First-principles data

* TaVP2O10 (P4mm): DFT (r2SCAN) bulk modulus 107 GPa